| formula | system | theory | result |
|---|---|---|---|
| gas-phase formation of GaI3 and CH4 from Ga(CH3)I2 and HI by protonolysis | - | ωB97X-D3(BJ) | reacting Ga-C bond length in reactant 1 1.95 Å; BO_Mayer(Ga–C) of the reacting bond in reactant 1 1.09; Hirshfeld atomic charge on gallium in reactant 1 0.40 e; internuclear distance of the reacting H–I bond in the second reactant 1.61 Å; second-reactant Mayer bond order for the H–I bond that undergoes reaction 0.99 |
| pre-reaction complex of the gas-phase ligand exchange GaH2(C2H5) + BH3 → GaH3 + BH2CH2CH3 | singlet | ωB97X-D3(BJ) | length of the Ga–C bond that is cleaved in the reaction 1.96 Å; Mayer bond order for the gallium–carbon bond that undergoes cleavage in the reaction 1.04; length of the B–H bond that is cleaved in the reaction 1.29 Å; Mayer bond order for the boron–hydrogen bond that undergoes cleavage in the reaction 0.53; Ga-H bond distance (bond that forms during the reaction) 1.79 Å; Ga-H Mayer bond order (bond formed by the reaction) 0.41 |